Q: What does PBEsol give for RuZn3CaO6 in R-3c, #167?
A: The total magnetic moment per atom is 0.18 μB/atom.

Q: What does PBEsol give for Zn8Cu3CoMn4 in Fmmm, #69?
A: The total magnetic moment per atom is 0.80 μB/atom.

Q: What does PBEsol give for TiNi in P31m, #157?
A: The total magnetic moment per atom is 0.00 μB/atom.

Q: What does HSE06 give for a (100)-oriented AgAuMn surface in I4mm, #107 (film thickness 5.0 Å)?
A: The total magnetic moment per atom is 1.58 μB/atom.

Task: estimate the MS-PBEl result for Fe2PtRe in C2/m, #12 (remark: not the ground state).
Answer: total magnetic moment per atom 0.77 μB/atom

Task: estimate the PBEsol result for AlCu4PtCo in Pm, #6.
Answer: total magnetic moment per atom 0.22 μB/atom

Task: estimate the r2SCAN result for a (10-10) film of TaCrAlC (about 8 Å thick (on the ordered crystal's own axes), with Zr for the outermost Al).
Answer: total magnetic moment per atom 0.29 μB/atom

Q: What does SCAN+rVV10 give for TiAu3Zn2 in P4/mmm?
A: The total magnetic moment per atom is 0.16 μB/atom.

Q: What does HSE06 give for a (010)-oriented CrSnAgSe3 surface in Cmcm, #63 (film thickness 14.4 Å)?
A: The total magnetic moment per atom is 0.50 μB/atom.

Task: estimate the r2SCAN result for FeCa3O4 in Pm-3m, #221.
Answer: total magnetic moment per atom 0.50 μB/atom

Q: What does r2SCAN give for a (101) film of AlCu4Sc5 (approximately 13 Å thick, {510} in cubic notation, with silver replacing the outermost copper)?
A: The total magnetic moment per atom is 0.06 μB/atom.

Task: estimate the r2SCAN result for Ti3RePd10Cu2 in Pmmm.
Answer: total magnetic moment per atom 0.32 μB/atom

Q: What does HLE16 give for MnNa2Br2Cl2 in Pmm2, #25?
A: The total magnetic moment per atom is 0.71 μB/atom.

Task: estimate the r2SCAN result for Al2Pt2Co3Ti3 in C2/m, #12.
Answer: total magnetic moment per atom 0.44 μB/atom

Q: What does PBEsol give for a (100)-oriented MnFe2GeN surface in I4/mcm, #140 (film thickness 7.7 Å) (remark: not the ground state; doubtful)?
A: The total magnetic moment per atom is 0.47 μB/atom.

Task: estimate the PBEsol result for the (100) surface of USiS in P4/nmm (5.6 Å film).
Answer: total magnetic moment per atom 0.60 μB/atom